DFT results

r2SCAN ΔSCF on r2SCAN+rVV10 geometries predicts that a P atom (bonded to 3 H, and to Cu of the surface) of intact adsorbed PH3 on bare Cu(100) slab (surface concentration Γ = 0.99 nm⁻²) (remark: its lab check passed, but had no case like this) has a P 2p3/2 binding energy (referenced to the Fermi level, calibrated to one measured line) of 131.10 eV.
PBEsol ΔSCF on HSE06 geometries gives an added P atom (bonded to 4 Si at 2.33 to 2.36 Å; 3.7 Å into the Si from the interface) at P on Si's site with added H (charge +2; 2.7 Å into the Si from the interface) in a stack of SiO2-on-silicon system with (001) substrate orientation (remark: atoms' shifts narrowly missed their lab check; one small model of the interface) a P 2p3/2 BE (vs. Si VBM, calibrated to one measured peak) of 130.64 eV.
PBEsol ΔSCF on r2SCAN+rVV10 geometries gives a P atom (in C4H10O3P; bonded to 3 O and C) of reacted BuPO3H2 (split into C4H10O3P (on Ti) and H (on Ti)) on clean TiN(100) (surface concentration Γ = 0.56 nm⁻²) (remark: its lab check passed, but had no case like this; other products may be lower; the hole is probably overscreened in this small cell) a P 2p3/2 binding energy (referenced to the Fermi level, calibrated to one measured line) of 133.17 eV.